Simulation summary

[DFT-HSE06] MgHg6Se5Te2 (space group R3m, #160), (0001) in-plane biaxial strain of -2.4%: V/N = 29.9 Å³ per atom
[vdW-DF3-opt1] Ag2ZnSnS4 (silver zinc tin sulfide) (space group I-42m, #121), (110) in-plane biaxial strain of +1%: V/N = 22.7 Å³ per atom